wz-GaN with Sc on 41.7% of all cation sites, ordered into alternate cation layers along c, stress-free, Ga28Sc20N48 cell, lowest unconstrained path found for polarization reversal in 48 formula units | r2SCAN+rVV10 (remark: not checked against measurements) | ferroelectric switching barrier 76.0 meV per formula unit
wurtzite Al0.75Sc0.25N with Gd on 2.08% of the cation sites, stress-free, one quasi-random Al35Sc12GdN48 cell, uniform polarization reversal through the layered hexagonal structure | r2SCAN (remark: not checked against measurements) | ferroelectric switching barrier 137.4 meV per formula unit | reaction energy of polarization switching, E_final − E_initial, without dopant rearrangement 9.3 meV per formula unit